## otherwise H-covered 4H-SiC(000-1), reaction SiH4(g) → SiH3* + H* (dissociative adsorption) at two neighbouring top atoms (bare C and bare C), A = 0.98 nm² per surface cell
r2SCAN+rVV10 results
remark: not checked against measurements
binding energy before reaction (negative if bound): -0.26 eV
reaction energy relative to the separated reactants: -4.32 eV

## gaseous CdCl
PBE0-D3(BJ) results
μ: 3.52 D
orbital energy of the HOMO: -6.51 eV
calculated HOMO-LUMO energy gap: 2.74 eV
E<sub>ZPE</sub>: 1.9 kJ/mol
S°(298 K): 253 J/(mol K)
harmonic vibrational frequency of the most intense IR band: 314 cm^-1

## H at an O vacancy site in amorphous In Ga oxide with In and Ga in the atomic ratio 3:1, Q = -1, H coordination: 1 × Ga at 1.88 Å, 2 × In at 1.92, 2.25 Å, H to nearest O: 2.47 Å
r²SCAN results
remark: a learned potential made the glass; this method's wavenumbers just missed their lab check
highest harmonic wavenumber of H: 1361 cm^-1
Bader charge of H: -0.49 e

## dissociative electron attachment to gas-phase NiOCl yielding O⁻ and NiCl
ωB97M-V//ωB97X-D3(BJ) results
remark: not checked against measurements; unsure, as CCSD(T) disagrees; an electronic state is unsure
thermochemical onset at 0 K: 1.76 eV

## Al2Ti in Cmmm, interstitial Ti, with the a axis shorter than b
GGA-PBEsol results
remark: the same calculation in r2SCAN missed its lab check on diffusion in compounds; a lower path may exist
migration energy along a: 1.18 eV
sum of defect formation energy and migration barrier along a, stoichiometric crystal at 300 °C: 5.36 eV
E<sub>m</sub> along b: 1.86 eV
Q<sub>b</sub> (formation plus migration), stoichiometric composition at 300 °C: 6.03 eV
diffusion barrier along [010] with the lowest metastable state along the pathway as the energy zero: 1.11 eV

## amorphous carbon-doped silicon oxide (SiCOH) with a methyl/Si molar ratio of unity (represented by Si<sub>22</sub>C<sub>22</sub>O<sub>33</sub>H<sub>66</sub>), reaction Si-O + HF → Si-F + H-O of one molecule with one Si-O bond, for a single Si–O bond of 1.62 Å chosen as representative, the attacked Si having 3 O and 1 C nearest neighbours and the leaving O having 2 Si subtending 150°, molecule adjacent prior to reaction
r2SCAN+rVV10 results
remark: the glass is a bond-switching model
Si(attacked)–O(leaving) distance: 1.62 Å
distance between the attacked Si and the F of the molecule: 3.27 Å
d(F_molecule–H_transferred): 0.97 Å
interatomic distance between the departing O and the migrating H: 2.90 Å

## nitrogen incorporated in place of oxygen in an amorphous oxide of In, Ga and Zn in the atomic ratio 1:3:2, averaged over sites
HSE06 (relaxed in HSE06) results
remark: a learned potential made the glass; not checked against measurements, and a related check on crystals missed
energy change on filling the oxygen vacancy from ½N<sub>2</sub> (charge 0 before and -1 after, Fermi level at the conduction band edge, negative if favourable): -0.09 eV
energy change on filling the oxygen vacancy from ½N<sub>2</sub> (charge +2 before and -1 after, Fermi level at the conduction band edge, negative if favourable): -1.01 eV

## NiSi in Pnma, orthorhombic, vacancy-mediated migration of Cu, substitutional on the Ni site, paired with a Ni vacancy, b < a < c setting
PBEsol on r2SCAN geometries results
remark: not checked against measurements
E<sub>b</sub>(solute–vacancy), with E<sub>b</sub> > 0 for attraction: 0.11 eV

## SiOCH model surface of methylated a-SiO<sub>2</sub> (2.8 Si-CH<sub>3</sub>/nm², 1.4 OH/nm²), reaction O-H* + RuO4 → O-RuO3(OH)*, 1.45 nm² supercell, gas pressure 10 Pa
transition-state theory on r2SCAN+rVV10 results
remark: this method missed its lab check on sticking probabilities; a lower, reacted state exists; one patch of a glass that a learned potential made; the product can fall back, so it assumes a further step that takes 1 s; the slab may have a lower form; with estimated vibrations
log10 of the net rate per site in s⁻¹ at 150 °C, for this reaction in the absence of competing ones: -20.7
log10 of the net rate per site in s⁻¹ at 250 °C, for this reaction in the absence of competing ones: -19.2
log10 of the net rate per site in s⁻¹ at 350 °C, for this reaction in the absence of competing ones: -18.2
log10 of the net rate per site in s⁻¹ at 450 °C, for this reaction in the absence of competing ones: -17.4

## Mo(C<sub>6</sub>H<sub>6</sub>)_ad → Mo_ad + C<sub>6</sub>H<sub>6</sub>_ad on O/Mo(110) (10.7 preadsorbed O atoms/nm²), in-plane cell area 1.12 nm²
rev-vdW-DF2 results
remark: this method missed its lab check on clean surfaces' barriers; the layer has a lower arrangement that the search missed; the clean surface was searched harder than the layer; only an estimate, as no saddle converged; it binds differently on the clean surface
TS energy shift, covered minus clean surface, gas-referenced: 2.49 eV

## polar o-ZrO<sub>2</sub> with 6.25% of the cations replaced by Ni and 3.12% of the O sites left vacant as compensation, fully relaxed, single Zr<sub>30</sub>Ni<sub>2</sub>O<sub>62</sub> SQS
r2SCAN+rVV10 results
remark: not checked against measurements
Hill bulk modulus, B<sub>H</sub>: 199 GPa
arithmetic mean of the Voigt and Reuss shear moduli: 88 GPa

## gas-phase dissociation Si(tBu)F2⁺ → Si(tBu)F⁺ + F
ωB97M-V//ωB97X-D3(BJ) results
remark: not checked against measurements
0 K dissociation energy: 5.92 eV